Computed values

NiPd2Sb6 (space group P-31m, no. 162)
functional: r2SCAN meta-GGA
bandgap calculated with spin–orbit coupling (SOC): 0.00 eV

MgPt2O6 (space group P-31m, no. 162)
functional: r2SCAN meta-GGA
bandgap calculated with spin–orbit coupling (SOC): 0.00 eV

NiVTe4 (space group C2/m, no. 12)
functional: r2SCAN+rVV10
bandgap calculated with spin–orbit coupling (SOC): 0.00 eV

Rb4PbU3O12 (space group Im-3m, no. 229)
functional: r2SCAN meta-GGA
bandgap calculated with spin–orbit coupling (SOC): 1.66 eV

Y2Sc5Ir3 (space group Cmc21)
functional: r2SCAN meta-GGA
bandgap calculated with spin–orbit coupling (SOC): 0.00 eV

SnSbTeSe2 (space group P21/m, no. 11)
functional: HSE06 hybrid DFT
bandgap calculated with spin–orbit coupling (SOC): 0.00 eV

La6Bi3SbAs2 (space group C2/m, no. 12)
functional: HSE06 hybrid DFT
bandgap calculated with spin–orbit coupling (SOC): 0.00 eV

Ba5Au2Ga (space group I4/mcm, no. 140)
functional: r2SCAN meta-GGA
bandgap calculated with spin–orbit coupling (SOC): 0.00 eV

La2Pd3AuGe4 (space group P-4m2, no. 115)
functional: r2SCAN meta-GGA
bandgap calculated with spin–orbit coupling (SOC): 0.00 eV

AgSb4 (space group P21/c, no. 14)
functional: HSE06 hybrid DFT
bandgap calculated with spin–orbit coupling (SOC): 0.00 eV

Ca2Pt2Ga (space group C2/c, no. 15)
functional: r2SCAN meta-GGA
bandgap calculated with spin–orbit coupling (SOC): 0.00 eV

CoSnAs (space group P21/c, no. 14)
functional: HSE06 hybrid DFT
bandgap calculated with spin–orbit coupling (SOC): 0.00 eV